transition state of the gas-phase ligand exchange Rh(acac)(cod) + SiH2Cl2 → Rh(cod)Cl + SiH2ClOC(CH3)(CHC(CH3)(O)), singlet path; acac: acetylacetonate, cod: 1,5-cyclooctadiene by ωB97X-D3(BJ) -> bond-breaking Rh···O distance 2.13 Å, Rh-O Mayer bond order (breaking bond) 0.31, bond-breaking Si···Cl distance 2.29 Å, Si-Cl Mayer bond order (breaking bond) 0.73, incipient Rh–Cl bond distance 2.45 Å, BO_Mayer(Rh–Cl) of the forming bond 0.49
gas-phase protolysis Rh(acac)3 + CH3OH → Rh(CH3O)(acac)2 + Hacac, Hacac: acetylacetone (enol), acac: acetylacetonate by ωB97X-D3(BJ) -> r_Rh–O (new bond in product 1) 1.91 Å, MBO of the newly formed Rh–O bond in product 1 0.95, Rh Hirshfeld charge (first product) 0.59 e, d(H–O) of the new bond in the second product 1.01 Å, MBO of the newly formed H–O bond in product 2 0.86
the gas-phase protolysis Rh(C2H4)2(acac) + HCOOH → Rh(C2H4)2(HCOO) + Hacac, Hacac: acetylacetone (enol), acac: acetylacetonate by ωB97X-D3(BJ) -> Rh–O interatomic distance for the bond that reacts in the first reactant 2.05 Å, Mayer bond order of the reacting Rh-O bond in the first reactant 0.72, q(Rh) (Hirshfeld, reactant 1) 0.36 e, length of the reacting H–O bond in the second reactant 0.97 Å, H-O Mayer BO (reacting bond, reactant 2) 0.95
an intermediate of the gas-phase silylation Rh(hfac)(CO)2 + Si2H6 → Rh(SiH3)(CO)2 + SiH3OC(CF3)(CHC(CF3)(O)), singlet, whose only reacting bonds are the old Rh-O and the new Rh-Si; hfac: hexafluoroacetylacetonate by ωB97X-D3(BJ) -> Rh–O distance (bond broken in the reaction) 2.08 Å, Rh–O Mayer BO (bond cleaved in the reaction) 0.70, Si···Si separation for the bond broken by the reaction 3.05 Å, Mayer bond index of the scissile Si–Si bond 0.10, Rh-Si internuclear distance for the bond formed in going from reactants to products 2.33 Å, Mayer bond order of the new Rh–Si bond made by the reaction 0.90